vanadium nitride (#194) by DFT-r2SCAN => lowest q = 0 optical phonon frequency ν<sub>opt</sub> (minus sign if imaginary) 248.9 cm-1
w-boron nitride (#186), -1.2% [1-100] uniaxial strain by DFT-PBE => lowest q = 0 optical phonon frequency ν<sub>opt</sub> (minus sign if imaginary) 471.6 cm-1, average ε<sub>∞</sub> 4.617, static refractive index n(0) averaged over directions 2.149 [experiment: unstrained BN (cubic, F-43m): electronic permittivity 4.5 (300 K), refractive index 2.12]
Ga3 Zr1 (#221) by DFT-PBEsol => lowest q = 0 optical phonon frequency ν<sub>opt</sub> (minus sign if imaginary) 117.9 cm-1
O3 Pb1 Ru1 Se1 (#38) by SevenNet-l3i5 (machine-learned potential) (remark: doubtful: it relaxed to a cell whose proportions differ from the given one's by over 8%) => lowest q = 0 optical phonon frequency ν<sub>opt</sub> (minus sign if imaginary) -60.33 cm-1